Simulation summary

An O atom (neighbours Ga at 1.80 Å (which has 4 O), Zn at 1.95 Å (4 O), In at 2.08 Å (3 O); 1.72 Å from the defect) at an O vacancy (charge 0; the missing O was bonded to 3 In and 1 Ga; nearest metals In at 2.2 Å, Ga at 2.2 Å, In at 2.4 Å, In at 2.8 Å and In at 3.0 Å) in amorphous InGaZnO4 of low density (5.53 g/cm³) was studied in r2SCAN with a full core hole (remark: such values missed their lab check; a learned potential made the glass), where its O K-edge XAS onset shift vs. the same atom in the defect-free structure equals 0.66 eV and its change in oxygen K-edge X-ray absorption centroid energy from that of the same atom without the defect equals 0.00 eV.